DFT results

harmonic transition-state theory on RPBE//rev-vdW-DF2 predicts that the decomposition of adsorbed Ir(acac)2 to adsorbed Ir(CH3C(O)CHC(CH2)O)(acac) and adsorbed atomic hydrogen on Ir(100) (acac: acetylacetonate) (remark: the barrier may be far too high, as the path may not begin at the reactant's lowest pose) has a 200 °C forward rate constant, log10(k/s⁻¹) of 0.0, a 300 °C forward rate constant, log10(k/s⁻¹) of 2.0, a 400 °C forward rate constant, log10(k/s⁻¹) of 3.4 and a log10 of the reverse rate coefficient in s⁻¹ per surface site at 300 °C, for unit coverages of the reacting species of -1.9.